DFT results

| formula | system | theory | remark | ruthenium-carbon distance in the activated complex (bond being broken) [Å] | r(C···H) of the newly forming bond in the transition structure [Å] | transition-state imaginary-mode wavenumber with immobile slab atoms, sign dropped [cm⁻¹] | q_ads(TS), net Bader charge [e] | ZPE difference between transition state and initial state [eV] |
|---|---|---|---|---|---|---|---|---|
| reaction Ru(EtCp)* + H* → Ru* + EtCpH* on Ru(10-11) | EtCpH: 1-ethylcyclopentadiene | rev-vdW-DF2 | the saddle is only one stage's, and another may be higher; DFT didn't follow the whole path | 3.38 | 1.13 | 88 | -0.48 | 0.02 |